Simulation summary

| formula | space group | case | functional | remark | activation energy of diffusion at a fixed vacancy concentration [eV] |
|---|---|---|---|---|---|
| ScAl | Pm3̄m | Mn diffusing by the vacancy mechanism, substitutional on the Sc site, paired with V_Sc | r2SCAN | this method missed its lab check; the whole cell distorts, so it may depend on the cell's size; an upper bound | 1.57 |
| Ni₂Al₃ | P3̄m1 | Ru diffusing by the vacancy mechanism, substitutional on the Ni site, paired with V_Ni | optB86b-vdW on r²SCAN geometries | the same calculation in r2SCAN missed its lab check; the whole cell distorts, so it may depend on the cell's size | 2.46 |
| NbAl₃ | I4/mmm | Ni diffusing by the vacancy mechanism, substitutional on the Al site, paired with V_Al | RPBE on r²SCAN geometries | the same calculation in r2SCAN missed its lab check | 1.88 |
| TiTaN₂ | I4₁/amd | Ag diffusing by the vacancy mechanism, atomically ordered alloy, impurity substituting for nitrogen and paired with a vacant nitrogen site | PBEsol on r²SCAN geometries | the same calculation in r2SCAN missed its lab check | 2.11 |
| ZrB₂ | P6/mmm | Li diffusing by the vacancy mechanism, substitutional on the Zr site, paired with V_Zr | r2SCAN | this method missed its lab check; may not be converged with the cell's size; a lower, disordered structure isn't counted | 4.94 |
| Mo₃Al | Pm3̄n | Ca diffusing by the vacancy mechanism, substitutional on the Mo site, paired with V_Mo | optB86b-vdW on r²SCAN geometries | the same calculation in r2SCAN missed its lab check; an upper bound | 2.60 |
| ZrSi₂ | Cmcm | Au diffusing by the vacancy mechanism, on Zr's site, paired with a Zr vacancy, axes c < a < b | optB86b-vdW on r²SCAN geometries | the same calculation in r2SCAN missed its lab check | 3.42 |
| Ti₃SiC₂ | P6₃/mmc | Pd diffusing by the vacancy mechanism, substitutional on the Si site, paired with V_Si | PBEsol on r²SCAN geometries | the same calculation in r2SCAN missed its lab check | 0.79 |
| PtAl2 | Fm-3m | Zr migration by the vacancy mechanism, on Al's site, paired with a vacancy of Al | optB86b-vdW on r²SCAN geometries | the same calculation in r2SCAN missed its lab check | 0.76 |
| IrSi | Pnma | Rh diffusing by the vacancy mechanism, Rh_Si + V_Si start, lowest-energy pair with Rh on the Ir site, axes b < a < c | RPBE on r²SCAN geometries | the same calculation in r2SCAN missed its lab check; an upper bound | 0.22 |
| Ti₂AlN | P6₃/mmc | Pd diffusing by the vacancy mechanism, substitutional on the Al site, paired with V_Al | r2SCAN | this method missed its lab check | 0.83 |
| HfB₂ | P6/mmm | Ni diffusing by the vacancy mechanism, substitutional on the Hf site, paired with V_Hf | RPBE on r²SCAN geometries | the same calculation in r2SCAN missed its lab check; may not be converged with the cell's size; a lower path may be missing | 4.39 |